Crystal, Symmetry, System, Functional, Remark, ¹⁷O C_Q [MHz], Site spin magnetisation (Voronoi-cell integration) [electrons]
polar orthorhombic hafnium(IV) oxide, Pca21, "vacant Hf site paired with a vacant O site, charge -3, spin 1/2, on the O site with 3 Hf at a mean 2.10 Å, about C1 symmetry, nucleus: O with 3 Hf at 2.05 to 2.16 Å, 2.11 Å from the atom with the most spin", r2SCAN on HSE06 geometries, the electron may be partly the host's own, 2.19, 0.036
α-quartz silicon(IV) oxide, P3221, "Se-for-O substitution, charge +1, spin 1/2, about C1 symmetry, nucleus: O with 2 Si at 1.59 to 1.64 Å, 3.0 Å from the atom with the most spin", r2SCAN on HSE06 geometries, -, -5.07, 0.026